Computed values

We ran r²SCAN on cubic NbN (niobium mononitride) (space group Fm-3m) (sheared along [110] on (001), cell otherwise free to relax) (remark: in r2SCAN the structure is unstable, or nearly so, even before it's strained) and found that its d(Nb–N) of the most stretched bond at shear strain γ = 0% is 2.206 Å, its d(Nb–N) of the most stretched bond at shear strain γ = 1.4% is 2.206 Å, its d(Nb–N) of the most stretched bond at shear strain γ = 3.5% is 2.207 Å, its d(Nb–N) of the most stretched bond at shear strain γ = 7% is 2.212 Å, its d(Nb–N) of the most stretched bond at shear strain γ = 10.5% is 2.221 Å and its d(Nb–N) of the most stretched bond at shear strain γ = 14% is 2.232 Å.